Simulation summary

Compound & Case & Theory & Remark & Result \\
\hline
[Ce(H$_{2}$PO$_{4}$)(H$_{2}$O)$_{7}$]2+ (solvent: water) & square antiprismatic, doublet, ligand bound by 1 phosphoryl O, protonated at phosphoryl O ×2; ligand, in any protonation state: phosphate & ωB97M-V/SMD//B3LYP-D4 with 12 explicit outer waters & - & combined IAO charge of all outer-sphere H2O molecules 0.59 e \\
scission of surface-bound CH$_{3}$C(CH$_{2}$)O into surface-bound CH$_{3}$CO and CH$_{2}$ on Cu(111) & - & rev-vdW-DF2 & not checked against measurements & reaction energy relative to isolated adsorbed species, without coadsorbate interactions 1.52 eV \\
aqueous equilibrium [Ru(H2O)6]³⁺ + C6H6NO6³⁻ ⇌ [Ru(C6H6NO6)(H2O)2] + 4 H2O & ligand, in any protonation state: nitrilotriacetate & ωB97M-V/C-PCM//B3LYP-D4 with no outer waters & the same calculation in ωB97M-V/SMD missed its lab check & decadic logarithm of the complexation constant at 25 °C 76.6 \\
(0001) surface of β-Si$_{3}$N$_{4}$ terminated by NH$_{2}$ (6.0 nm⁻²) and NH (6.0 nm⁻²) & etch step (*N)SnF3 + HF(g) → *NH + SnF4(g) (HF breaking the last Sn-N back bond; once the site has reacted with 2 HF; Sn in place of the reacting Si atom; the site also has a dative bond to *NH; the site also has a dative bond to *NH2), simulation cell of 1.50 nm² & r2SCAN+rVV10 & - & change in supercell dipole along the outward surface normal, from the pre-reaction surface to the post-reaction surface free of gaseous products 0.67 e Å \\
In-doped wurtzite GaN with In on 8.33% of cation sites & (0001) film, 0% epitaxial strain, one Ga$_{44}$In$_{4}$N$_{48}$ SQS supercell & r2SCAN & not checked against measurements & thickness-extensional coupling factor squared, k_t² 1.6 % \\
aqueous equilibrium C10H18N2O8²⁺ ⇌ C10H17N2O8⁺ + H⁺ & ligand, in any protonation state: ethylenediaminetetraacetate & ωB97M-V/SMD//B3LYP-D4 with no outer waters and a literature proton hydration energy & this method missed its lab check; the method's mean absolute error on like measurements is 3.0 log units & negative base-10 logarithm of the acid dissociation constant at 25 °C -4.9; Δ$_{r}$G° at 25 °C -27.8 kJ/mol \\
amorphous SiO2 with 4.1 OH per nm² & reaction O-H* + Hf(NMe2)4 → O-Hf(NMe2)3* + HNMe2 (Hf(NMe2)4 = tetrakis(dimethylamido)hafnium) at a full inhibitor layer of 1,2,4-triazole (bound by triazole + OH* → C2H2N3* + H2O; 3.4 per nm²), less one molecule per cell,, 1.45 nm² cell & HSE06-D3(BJ)//r2SCAN+rVV10 & not checked against measurements; from a constrained structure, not a true saddle; one patch of a glass that a learned potential made; the slab has a lower form & E$_{TS}$ − E(separated reactants) -1.34 eV \\
reaction in which HO$_{2}$⁻ in water oxidizes the silicon–silicon bond of the Si model cluster SiF$_{3}$-SiH$_{3}$ & extra explicit H2O: 3, etchant: 1 mol/L, reaction type: multistep oxidation & r2SCAN-D4/SMD//B3LYP-D4 & this method missed its lab check; the change with temperature is unreliable & log10 k (Eyring, per bond, k in s⁻¹, 80 °C, 1 M etchant) 5.5 \\
a free-standing (101) film of 3 cation layers cut from tetragonal (P42/nmc) Hf0.5Zr0.5O2 & indexed on a 3.6 × 3.6 × 5.2 Å cell, Hf and Zr in alternate planes, with 4 H2O taken up on each face per 45 Å² cell & PBEsol on r2SCAN+rVV10 geometries & the same calculation in r2SCAN+rVV10 missed its lab check; it may have no barrier to the lower form; only metastable & surface energy per unit area (mean of both faces, relative to the crystal and free H2O at 0 K) -0.35 J/m^2; mean H$_{2}$O uptake energy per molecule, relative to the adsorbate-free film (negative if downhill) -1.094 eV \\
bare RuAl(110) & N atom (bonded to H and 2 C, and to Al of the surface) of intact adsorbed pyrrole, coverage 1.00 per nm² & r2SCAN ΔSCF on r2SCAN+rVV10 geometries & not checked against measurements & core-level N 1s binding-energy shift (relative to N bonded to H and 2 C in gaseous pyrrole, after adding the adsorbate-free surface's work function) -1.81 eV; initial-state part of the N 1s shift (relative to N bonded to H and 2 C in gaseous pyrrole, after adding the adsorbate-free surface's work function) 1.04 eV; final-state (screening) part of the N 1s shift (relative to N bonded to H and 2 C in gaseous pyrrole, after adding the adsorbate-free surface's work function) -2.85 eV \\
interstitial H near the Si$_{3}$N$_{4}$/Si(001) interface & 2.1 Å into the Si from interface 1, bonded to 1 Si at charge +1, bonded to 1 Si at charge -1, Fermi level at the VBM of Si, against H2 molecules & r2SCAN & one site in one model; its depth differs with its charge; not checked against measurements & defect formation energy in charge state +1 0.34 eV \\
B4 OZn & vacancy on the Zn sublattice, charge -1, spin 1/2, about Cs symmetry, nucleus: Zn with 4 O at 1.96 to 1.99 Å, 3.55 Å from the atom with the most spin, mean of 2 alike & HSE06 & the isotropic part lacks core polarization & ⁶⁷Zn Fermi contact parameter a -1.01 MHz; axial hyperfine parameter b(⁶⁷Zn) (where A∥ = a + 2b) 0.08 MHz \\